Compound; Space group; System; Functional; Remark; Result
monoclinic zirconium dioxide; -; defect pair of a H interstitial and a F interstitial, in the q = 0 charge state; r2SCAN meta-GGA; such values missed their lab check; "initial-state O 1s binding-energy shift from the perfect crystal (one atom 3.5 Å from the defect's centre) -0.04 eV; initial-state O 1s binding-energy shift from the perfect crystal (one atom 3.6 Å from the defect's centre) 0.04 eV; initial-state O 1s binding-energy shift from the perfect crystal (one atom 4.0 Å from the defect's centre) -0.11 eV; initial-state O 1s binding-energy shift from the perfect crystal (one atom 4.3 Å from the defect's centre) 0.18 eV; initial-state O 1s binding-energy shift from the perfect crystal (one atom 5.5 Å from the defect's centre) -0.14 eV"
one added water molecule (whole or as two hydroxyls) in amorphous InGaZnO4 of low density (5.24 g/cm³); -; at a site beside a void where it rests at charge 0 as two hydroxyls, with O bonded to In at 2.06 Å, In at 2.09 Å, and O bonded to Zn at 2.02 Å, In at 2.33 Å, In at 2.38 Å, Fermi level at the conduction band minimum, against water vapour; HISS; "a learned potential made the glass; not checked against measurements, and a related check on crystals missed; without dispersion; one site in one model"; formation energy (charge 0) -0.86 eV
(B, H) co-doped rutile TiO2 (1 Ti-site B and 1 interstitial H in 8 f.u.); -; lowest-energy arrangement identified, zero stress, space group P1, ideal rutile cell setting with a ≤ b; GGA-PBEsol; not checked against measurements; "lattice constant a 4.585 Å; lattice constant b 4.693 Å; lattice constant c 2.906 Å; volume per formula unit 31.27 Å³; largest deviation of a cell angle from 90° 0.6 degrees"
SiO2(101) (α-cristobalite, single SiOH: 4.9 nm⁻²); -; "C atom (in a molecule with no bond to the surface; bonded to 2 H, O and C) of intact adsorbed EtOH, at a coverage of 0.61/nm²"; r2SCAN on r2SCAN+rVV10 geometries; -; "Bader charge of C (ground state) 0.48 e; Bader charge of C (with the core hole, counting its charge) -0.59 e; adsorbate's gain of Bader electrons with the core hole (which overstates the charge transfer) 0.07"
cobalt monosilicide (CoSi); P2_13, no. 198; -; PBEsol + non-self-consistent spin-orbit coupling on rescaled r2SCAN geometries; not checked against measurements; bulk ballistic conductance per area at 300 K (along [010]) 0.0743 ×10¹⁵ S/m²
gas-phase dissociative ionization e⁻ + CF3C≡CH → CF3⁺ + C2H + 2 e⁻; -; parent molecule: 3,3,3-trifluoropropyne; B2GP-PLYP-D3(BJ)//ωB97X-D3(BJ); this method's mean absolute error is over its lab check's limit; thermochemical threshold energy at 0 K 14.46 eV
dissociation of adsorbed C2H4 into adsorbed CH2CH and H on C-precovered Ir(111) (3.9 C atoms per nm²); -; slab cell with a surface area of 1.03 nm²; harmonic transition-state theory on rev-vdW-DF2; "this method missed its lab check on clean surfaces' barriers; the layer rearranges into a lower form than its reference; the search may have missed a lower arrangement of the layer"; log10 of the backward rate constant in s⁻¹ (300 °C, per site at unit coverages) 9.6
Co(tmeda)Cl adsorbed on Al/Co-terminated CoAl(110); -; tmeda: tetramethylethylenediamine; RPBE//rev-vdW-DF2; "the same calculation in rev-vdW-DF2 missed its lab check; some starts fell apart, so it may be short-lived"; formation energy (against Co(s), CH4(g), NH3(g), HCl(g) and H2(g)) 6.69 eV
gallium zinc oxide (amorphous, 5 Ga per 1 Zn); -; O atom (bonded to 3 Ga at 1.87 to 1.89 Å), melt-quench model no. 1, without defects; HSE06 on r2SCAN geometries; "such values missed their lab check; a learned potential made the glass"; quadrupole coupling C_Q of ¹⁷O 6.50 MHz
3C-silicon carbide; F-43m, no. 216; substitutional Co impurity at the Si site, in the q = +1 charge state; r2SCAN meta-GGA; -; on-site force constant of Co (in any direction) 21.6 eV/Å²
hydrogen atom occupying an interstitial hole at the (101) twin grain boundary in MnP-type NiSi; -; 1 solute atom per 1.01 nm²; GGA-PBEsol; not checked against measurements; segregation energy from an interstitial site in bulk NiSi (negative if bound) (most stable site) -0.76 eV
conversion of adsorbed C5H4Et and one O adatom into the adsorbates cyclo[C(CH2CH2)CHCHCHCH] and OH on Mo(110); -; -; RPBE//rev-vdW-DF2; not checked against measurements; reaction energy (each species adsorbed separately) 0.98 eV
titanium replacing one host atom in the outermost plane of the niobium (110) surface; -; -; rev-vdW-DF2; this method missed its lab check on pure metals; "substitution energy (Ti taken from solid Ti, Nb returned to solid Nb) -0.11 eV; segregation energy (from the like site 4.6 Å deep, negative if this site is favored) -0.17 eV"
V_O near the a-HfO2/a-In3GaZn2O8 interface; -; a-HfO2 side, 1.1 Å from interface 1, local coordination 2 Hf + 1 Zn; HSE06 hybrid DFT; "one site in one model; shallow levels aren't counted; a lower structure may be missing"; stable charge across the gap of amorphous In3GaZn2O8 2 e
amorphous In-Zn oxide (In:Zn = 1:5); -; "Zn atom (neighbours O at 1.95, 1.97 and 2.15 Å; H at 1.61 Å; nearest metal Zn at 2.68 Å; 1.61 Å from the defect) at interstitial H (charge -1; as H on metal; nearest metals Zn at 1.6 Å, Zn at 1.7 Å, Zn at 2.7 Å, Zn at 2.8 Å and In at 2.8 Å)"; LAK ΔSCF on r2SCAN geometries; "not checked against measurements; a learned potential made the glass; usually not the lowest form at this charge; without the cell's charged background, about 0.2 eV higher per unit of positive charge"; core-level Zn 2p binding-energy shift (relative to its element's mean in the defect-free film) 0.11 eV
hydroxylated monoclinic HfO2(-111), with 2.3 terminal OH and 2.3 bridging OH per nm², after adsorbing 6.1 HCl per nm²; -; 1.31 nm² cell; r2SCAN+rVV10; from a provisional projection; "mean H-O ICOHP (added H bonded to 1 O) -8.79 eV; mean H-O bond order ICOBI (added H bonded to 1 O) 0.70"
Ru in place of one Co atom in the top plane of the ferromagnetic Co(0001) surface; -; -; rev-vdW-DF2; -; "height of Ru above the clean surface's top atoms 0.11 Å; displacement of Ru from the lattice site 0.11 Å; distance from Ru to the nearest Co 2.50 Å; Bader charge of Ru -0.24 e; change in the slab's magnetic moment -0.6 μB; largest displacement of a host atom 0.04 Å"
neutral Se atom interacting with a neutral La atom in vacuum; -; classical trajectories on the repulsive branch of the lowest potential curve found, at the stated c.m. energy; scalar-relativistic r2SCAN; not checked against measurements; "momentum-transfer cross section (at 100 eV) 5.35 Å²; momentum-transfer cross section (at 300 eV) 3.30 Å²; momentum-transfer cross section (at 1000 eV) 1.79 Å²; momentum-transfer cross section (at 3000 eV) 0.942 Å²"
[CoCl2(H2O)4] species in an aqueous medium; -; oct., spin mult. 4; ωB97M-V/SMD//B3LYP-D4 with 12 explicit outer waters; -; total intrinsic atomic orbital charge on the outer waters 0.18 e
neutral Ar atom interacting with a neutral Ta atom in vacuum; -; energetically most favorable electronic state identified; scalar-relativistic r2SCAN; -; highest occupied orbital energy (3.5 Å apart) -4.57 eV
bare Pt(111); -; "reaction Ru(tmm)(CO)3 → Ru(tmm)(CO)2* + CO* (Ru(tmm)(CO)3 = tricarbonyl(trimethylenemethane)ruthenium) at a full inhibitor layer of (dimethylamino)trimethylsilane (bound by SiMe3(NMe2) → SiC5H14N* + ½ H2; 1.8 per nm²), 1.67 nm² cell, gas at 10 Pa"; transition-state theory on optB88-vdW//r2SCAN+rVV10; "not checked against measurements; from a constrained structure, not a true saddle; the inhibitors move aside, over an unknown barrier; the top may be a constrained point on the way into the layer; with estimated vibrations"; "log10 of the net rate per site in s⁻¹, ignoring competing reactions (150 °C) -8.3; log10 of the net rate per site in s⁻¹, ignoring competing reactions (250 °C) -7.1; log10 of the net rate per site in s⁻¹, ignoring competing reactions (350 °C) -6.2"
the reaction Ru(CH2CHCHCH2)(PhEt)(g) + 16 O2(g) → Ru(s) + 12 CO2(g) + 8 H2O(g); -; PhEt: ethylbenzene; r2SCAN+rVV10//rev-vdW-DF2; this method missed its lab check, putting depositions too far uphill; "electronic reaction energy -66.20 eV; reaction free energy with each gas at 1 bar (200 °C) -67.54 eV; reaction free energy with each gas at 1 bar (300 °C) -67.90 eV; reaction free energy with each gas at 1 bar (400 °C) -68.28 eV"
the fcc Ir(111) / 4 atomic planes of rock-salt TiC(001) / fcc Ir(111) junction; -; listed from the bottom up, matched at 16:11:16 surface cells, strained by up to 1.3%, each crystal's close-packed rows turned from the last one's by 4° then 4°, the two leads twinned; r2SCAN meta-GGA; "an idealized interface; a lower structure may exist"; "net Bader charge per area of the lower Ir -1.6 e/nm²; net Bader charge per area of the TiC 3.2 e/nm²; net Bader charge per area of the upper Ir -1.6 e/nm²"
MoO2Cl2/β-Ga2O3(010) adsorption system, bare surface; -; non-dissociative adsorption, θ = 0.73 nm⁻²; RPBE-D3//r2SCAN+rVV10; "not checked against measurements; the surface is metastable, as it has a lower form; at best metastable, as a reacted form is lower in r2SCAN+rVV10"; adsorption energy (negative if bound) -2.39 eV